Simulation summary

According to DFT-r2SCAN, CrGe2 (space group Pnma, no. 62) has a magnetic moment per atom of 0.00 μB per atom.